monoclinic Fe6Mg5O11 (C2, #5) was studied in r²SCAN+U, where its ΔE_f equals -2.15 eV atom⁻¹.
tetragonal AgCdKTe2 (I-4m2, #119) was studied in DFT (r2SCAN), where its ΔE_f equals -0.68 eV atom⁻¹.
tetragonal BaRhRuSb2 (P4/nmm, #129) was studied in DFT (r2SCAN), where its ΔE_f equals -0.65 eV atom⁻¹.
monoclinic Al2As2K2O7 (Cm, #8) was studied in r²SCAN+rVV10, where its ΔE_f equals -2.32 eV atom⁻¹.
monoclinic Mn5S3Se2 (C2, #5) was studied in r²SCAN+rVV10, where its ΔE_f equals -1.02 eV atom⁻¹.
rhombohedral Ga2N3NbZr4 (R3m, #160) was studied in DFT-PBE, where its ΔE_f equals -1.18 eV atom⁻¹.
Within r²SCAN+rVV10, rhombohedral LaOSeTl (R-3m, #166) is found to have a ΔE_f of -2.29 eV atom⁻¹.
triclinic Co(SCN)2 (cobalt thiocyanate) (P-1, #2) was studied in r²SCAN+rVV10, where its ΔE_f equals 0.13 eV atom⁻¹. Experimentally, Co(SCN)2 (C2/m) has a formation enthalpy of 101 kJ/mol, or 0.15 eV/atom (298 K).